Simulation summary

formula	system	method	remark	log10 of the net rate per site in s⁻¹, ignoring competing reactions (150 °C)	log10 of the net rate per site in s⁻¹, ignoring competing reactions (250 °C)	log10 of the net rate per site in s⁻¹, ignoring competing reactions (350 °C)
methylated amorphous SiO₂ as a model for SiOCH, with 2.8 Si–CH₃ nm⁻² and 1.4 OH nm⁻²	reaction [C4H9O3P]H* + Ru(EtCp)2 → [C4H9O3P]Ru(EtCp)* + EtCpH (Ru(EtCp)2 = bis(ethylcyclopentadienyl)ruthenium) at a full inhibitor layer of butylphosphonic acid (bound by BuPO3H2 + OH* → PC4H10O3* + H2O; 0.7 per nm²), A = 1.45 nm², P = 10 Pa	transition-state theory on r2SCAN+rVV10	not checked against measurements; one patch of a glass that a learned potential made; the slab may have a lower form; with estimated vibrations	-14.7	-12.1	-10.3